{"formula": "In-N bond breaking by H3PO4(aq) in InN modeled as an InF2(H2O)-NHIn(OH)2(H2O) cluster", "case": "3 further explicit waters, etchant at 1 mol/L, a path on which the metal first binds the new group", "xc": "LC-ωPBE-D3(BJ)/SMD//B3LYP-D4", "remark": "this method missed its lab check; includes the metal's uptake of water; the metal may hold too few waters; forms with a further bridge, which can be much lower, were left out", "Gibbs free energy of the reactant complex relative to the separated reactants at 25 °C [kJ mol⁻¹]": -85.2, "relative Gibbs energy of TS1 (In-O formation, 25 °C, separated reactants taken as zero) [kJ mol⁻¹]": -69.1, "ΔG of the intermediate vs. separated reactants (bond intact, new ligand other than H2O on the metal, 25 °C) [kJ mol⁻¹]": -97.9, "ΔG‡ of the second TS (In–N scission with H transfer, 25 °C) measured from the separated reactants [kJ mol⁻¹]": -16.6, "ΔGPC relative to isolated reactants (T = 25 °C) [kJ mol⁻¹]": -120.4}
{"formula": "interstitial O near the interface of amorphous Al2O3 on bixbyite In2O3(001)", "case": "7.5 Å into the bixbyite In2O3 from interface 1, bonded to 1 In + 2 O at charge +2, bonded to 4 In at charge -2", "xc": "HSE", "remark": "one site in one model; this method missed its lab check", "+1/0 ionization level above the VBM of bixbyite In2O3 [eV]": 1.12, "transition level below conduction band of bixbyite In2O3 (+1/0) [eV]": 1.48, "Fermi level above the amorphous Al2O3 VBM at which charge states +1 and 0 have equal formation energy [eV]": 1.21, "Ec − E(+1/0), amorphous Al2O3 [eV]": 4.22}
{"formula": "gaseous IrBr(CO)2", "case": "name: bromodicarbonyliridium", "xc": "G0W0@ωB97X-D3(BJ)//ωB97X-D3(BJ)", "remark": "not checked against measurements", "EB of occupied level 7 (numbered from the HOMO, degenerate levels grouped) [eV]": 12.9, "EB of occupied level 8 (numbered from the HOMO, degenerate levels grouped) [eV]": 16.3, "EB of occupied level 9 (numbered from the HOMO, degenerate levels grouped) [eV]": 16.8, "EB of occupied level 10 (numbered from the HOMO, degenerate levels grouped) [eV]": 17.5, "EB of occupied level 11 (numbered from the HOMO, degenerate levels grouped) [eV]": 19.7, "EB of occupied level 12 (numbered from the HOMO, degenerate levels grouped) [eV]": 20.3}
{"formula": "antipolar Pbca phase of Hf0.5Zr0.5O2 with Sc substituted on 12.5% of the cation sites and 3.12% of the O sites vacant for charge compensation", "case": "clamped to the polar phase's (001) plane at 0% biaxial strain, in its own lowest orientation, one quasi-random Hf14Zr14Sc4O62 cell", "xc": "r²SCAN+rVV10", "CN_eff(O)": 3.4, "mean bond length at O sites [angstrom]": 2.137}